First-principles data

Compound; Theory; Result
Ba2CaWO6(110) [I4/m] with a BaO(100) [Fm-3m] overlayer; r²SCAN+rVV10 with HSE06 band edges; "valence band offset ΔEv (positive if lower in Ba2CaWO6) 1.28 eV; conduction band offset ΔEc (positive if lower in Ba2CaWO6) 0.262 eV"
TiO2(100) [P42/mnm] with a NaMgAs(001) [P4/nmm] overlayer; r²SCAN+rVV10 with HSE06 band edges; "valence band offset ΔEv (positive if lower in TiO2) 2.84 eV; conduction band offset ΔEc (positive if lower in TiO2) 1.22 eV"
SnO2(110) [P42/mnm] with a PbTe(100) [Fm-3m] overlayer; r²SCAN+rVV10 with HSE06 band edges; "valence band offset ΔEv (positive if lower in SnO2) 3.13 eV; conduction band offset ΔEc (positive if lower in SnO2) 0.658 eV"
InN(0001)A [P63mc] with a V2O5(001) [P21/m] overlayer; r²SCAN+rVV10 with HSE06 band edges; "valence band offset ΔEv (positive if lower in InN) -1.10 eV; conduction band offset ΔEc (positive if lower in InN) 1.05 eV"